Calculated properties

## scandium zirconium nitride Sc2Zr3N5 in #139
r²SCAN results
volume: 11.8 Å³ per atom

## cadmium platinum selenide Cd23PtSe24 in #12, NSP calculation
HSE results
volume: 23.7 Å³ per atom

## D019 yttrium trialuminide
r²SCAN results
volume: 19.6 Å³ per atom

## nickel cobalt telluride Ni3CoTe8 in #166
r²SCAN results
magnetization M: 0.00 μB per atom

## potassium bismuth oxide K3BiO in #8
r2SCAN+rVV10 results
ΔHf: -0.98 eV per atom

## thulium rhodium germanide Tm3Rh2Ge2 in #57, (001) slab
r²SCAN results
surface energy: 1.48 J/m^2

## LaIr3B in Cm
r²SCAN results
ΔHf: -0.69 eV per atom

## copper technetium oxide CuTcO4 in #60
r2SCAN+U+rVV10 results
ΔHf: -1.28 eV per atom